Simulation summary

Calculations on the reaction Ru(Me-amd)2(CO)2* + O* → Ru(Me-amd)(CO)2* + CH3NC(CH3)(O)NCH3* on Ru(10-11) (Me-amd: N,N'-dimethylacetamidinate) with harmonic transition-state theory on r²SCAN+rVV10//rev-vdW-DF2 (remark: the same calculation in rev-vdW-DF2 missed its lab check on barriers; the saddle is only one stage's, and another may be higher; DFT didn't follow the whole path) yield a log10 of the forward rate constant in s⁻¹ (200 °C, per site at unit coverages) of -7.1, a log10 of the forward rate constant in s⁻¹ (300 °C, per site at unit coverages) of -3.8, a log10 of the forward rate constant in s⁻¹ (400 °C, per site at unit coverages) of -1.4 and a log10 of the backward rate constant in s⁻¹ (300 °C, per site at unit coverages) of -3.6.